At the HSE level, F on O's site in wurtzite BeO in P63mc (charge +1) shows a fluorine–beryllium distance for the 3 closest beryllium neighbors of 1.79 Å, a longitudinal force constant Φ_L(F–Be) for the 3 Be atoms nearest to F of -1.0 eV/Å², a separation between fluorine and its 4th closest neighboring beryllium atom of 1.88 Å and a F–Be stretching force constant for the 4th nearest Be atom of -2.2 eV/Å².